First-principles data

rVV10 predicts that TiVSeTe3 in P3m1 has an atomic volume of 26 Å³/atom.

DFT-r2SCAN gives In3NAs2 in P3m1 (+3% strain along [0001], no Poisson relaxation) an electronic density of states near the Fermi level (within about 0.2 eV) of 0.125 states/eV per atom, a strain energy of 8.827 meV atom⁻¹ and a tension-positive uniaxial stress of 3.879 GPa.

r2SCAN+rVV10 predicts that rock salt AlN (-2% (110) biaxial strain) has a strain energy of 15.71 meV atom⁻¹ and a half-trace of the in-plane stress tensor (compression negative) of -15.87 GPa.

PET-OMat-S (machine-learned potential) gives Ba2Al3NiGe4 in C222 an ω_max(Γ) of the simulation cell of 301.2 1/cm.

DFT (LDA) gives TaPtAl in I4mm an electronic density of states near the Fermi level (within about 0.2 eV) of 0.316 states/eV per atom and a mean carrier speed at the Fermi energy of 4.306 10⁵ m/s.

TM predicts that BeTe in P42/mnm has a median of the optical transition energies of 5.267 eV.

DFT-HSE06 gives CsCl-type PdAl an atomic volume of 14 Å³/atom.

r2SCAN+SOC predicts that Pb2CdSnTe4 in P4mm (-2.4% (110) biaxial strain) has an electronic density of states near the Fermi level (within about 0.2 eV) of 0.094 states/eV per atom, a strain energy of 14.54 meV atom⁻¹ and a half-trace of the in-plane stress tensor (compression negative) of -3.188 GPa.

MN15 gives AlPSeS2 in C2/m a calculated band gap of 3.3 eV.

WC predicts that CoCuAl2 in P4/mmm has an electronic density of states near the Fermi level (within about 0.2 eV) of 0.525 states/eV per atom and a mean carrier speed at the Fermi energy of 4.750 10⁵ m/s.

DFT-r2SCAN gives SnGe in Pmna a lowest Γ-point phonon frequency excluding acoustic modes (imaginary reported as negative) of 38.42 1/cm.

r2SCAN+D3(BJ) predicts that Zr3Ti3Te4 in Amm2 (+2% uniaxial strain along [100]) has an atomic volume of 24 Å³/atom.